1. BaCaTi2O6 in R3m, No. 160: r2SCAN lowest zone-center optical phonon frequency (negative if imaginary) -117.0 1/cm
2. In2AsSb in P-4m2, No. 115, under 4.5 GPa pressure: r2SCAN lowest zone-center optical phonon frequency (negative if imaginary) 35.43 1/cm
3. In3P2Sb in P3m1, No. 156: PET-OMat-S (machine-learned potential) lowest zone-center optical phonon frequency (negative if imaginary) 37.98 1/cm
4. K4SrSe2I2 in P4/mmm, No. 123: PET-OMat-S (machine-learned potential) lowest zone-center optical phonon frequency (negative if imaginary) -60.15 1/cm